Computed values

Neutral antisite gallium on the aluminum sublattice (GaAl) (site 2 of 3) in Ba$_{2}$GaAl$_{4}$Si$_{3}$ (P$\bar{4}$m2) (30-site supercell, all Δμ = 0 relative to the elemental phases) was studied in PBEsol, where its defect formation energy equals -0.15 eV.
Within r2SCAN, a neutral iridium vacancy defect (VIr) (site 1 of 3) in FeIr$_{5}$ (Cmmm) (supercell size: 48 atoms, chemical potential limit: Ir-rich) is found to have a defect formation energy of 2.19 eV.
A neutral yttrium vacancy defect (VY) (3-fold site) in Y$_{8}$BTe$_{4}$S$_{3}$ (R$\bar{3}$m) (32-site supercell, all Δμ = 0 relative to the elemental phases) was studied in r2SCAN, where its defect formation energy equals 1.44 eV.
Within GAM, a neutral aluminum vacancy defect (VAl) (site 1 of 3) in NbRu$_{5}$NiAl$_{5}$ (I$\bar{4}$m2) (24-site supercell, all Δμ = 0 relative to the elemental phases) (remark: doubtful: it includes the strain energy of another functional's geometry) is found to have a defect formation energy of 5.72 eV.
A neutral gold vacancy defect (VAu) (site 5 of 5) in MgAu$_{14}$Al (P4/mmm) (32-site supercell, all Δμ = 0 relative to the elemental phases) was studied in r2SCAN+SOC (remark: doubtful: it includes the strain energy of another functional's geometry), where its defect formation energy equals 0.53 eV.
Within PET-OMat-S (machine-learned potential), a neutral sulfur vacancy defect (VS) (6-fold site) in AgInS$_{2}$ (R3m) (28-site supercell, all Δμ = 0 relative to the elemental phases) is found to have a defect formation energy of 1.39 eV.
A neutral antimony vacancy defect (VSb) (site 1 of 7) in ordered In$_{0.125}$Ga$_{0.875}$P$_{0.125}$Sb$_{0.875}$ (Cm) (32-site supercell, all Δμ = 0 relative to the elemental phases) was studied in MS0 (remark: doubtful: it includes the strain energy of another functional's geometry), where its defect formation energy equals 2.51 eV.
Within LDA, a neutral Mg vacancy in BaSrMg4 (F-43m) (24-atom cell, from the pure elements) (remark: doubtful: it includes the strain energy of another functional's geometry) is found to have a defect formation energy of 1.24 eV.
Within HSE06, a neutral nitrogen vacancy defect (Va$_{N}$) (next to 5 Ti and 1 V) in Ti$_{2}$VCN$_{2}$ (I4mm) (30-site supercell, all Δμ = 0 relative to the elemental phases) (remark: doubtful: it includes the strain energy of another functional's geometry) is found to have a defect formation energy of 2.00 eV.
Within PBEsol, a neutral nitrogen vacancy defect (Va$_{N}$) (next to 6 V) in HfVGaN (P$\bar{3}$m1) (32-site supercell, all Δμ = 0 relative to the elemental phases) is found to have a defect formation energy of 3.66 eV.
Within r2SCAN+SOC, neutral antisite niobium on the zirconium sublattice (NbZr) (site 3 of 3) in Zr$_{6}$NbMoC$_{8}$ (C2/m) (48-site supercell, all Δμ = 0 relative to the elemental phases) (remark: doubtful: it includes the strain energy of another functional's geometry) is found to have a defect formation energy of 0.72 eV.
Neutral antisite mercury on the sulfur sublattice (HgS) (next to 2 Hg and 4 Mg) in ordered Mg$_{0.75}$Hg$_{0.25}$S (Cmmm) (32-site supercell, all Δμ = 0 relative to the elemental phases) was studied in r2SCAN, where its defect formation energy equals 3.40 eV.